Simulation summary

r2SCAN on HSE06 geometries gives Ge on Al's site next to Ti on Al's site in wurtzite AlN [P63mc] (charge -1, spin 1/2, about Cs symmetry, nucleus: Ge with 3 N at 1.96 to 1.98 Å and 1 Ti at 2.62 Å, part of the defect, 2.62 Å from the atom with the most spin) a germanium-73 quadrupole coupling constant (QCC) of 62.2 MHz and a Voronoi spin population of the atom of 0.043 electrons.